Cr₄InTe₈ [F-43m], ↑↑ spin arrangement
functional: DFT (PBEsol)
volume: 27.4 Å³/atom

TiCo₂Ge [P4₂/mmc]
functional: PET-OMat-S (machine-learned potential)
shear modulus (Hill average): 62.84 GPa
Young's modulus (Hill average): 166.1 GPa
highest zone-centre vibration of the computed cell: 309.8 cm⁻¹
energy relative to the Fm-3m order: 172.6 meV/atom
Poisson's ratio (Hill average): 0.322
longitudinal speed of sound in a polycrystal: 5.545 km/s

Na₂In₂S₃Te [C2], at the lattice parameters of Ag₂In₂S₃Te
functional: DFT (PBEsol)
mean distance to the nearest neighbour: 2.521 Å
mean distance from the Na site to its 4 nearest neighbours: 2.719 Å

ReRuIr4 [P2/m]
functional: rev-vdW-DF2
density of states within about 0.2 eV of the Fermi level: 0.775 states/eV per atom

Pb₂SnZnS₄ [P4/mmm]
functional: r2SCAN meta-GGA
remark: doubtful
mean electron mass: 0.42 m_e

BaPt₂P [I4₁/amd], +3% (110) biaxial strain
functional: MGGAC
density of states within about 0.2 eV of the Fermi level: 0.249 states/eV per atom

Ir₃Cu₅ [P4mm]
functional: rev-vdW-DF2
density of states within about 0.2 eV of the Fermi level: 0.977 states/eV per atom

C₄H₆N₄O₃Se₂ [P-1], at 1 GPa
functional: DD-RSH-CAM
computed smallest direct gap: 5.920 eV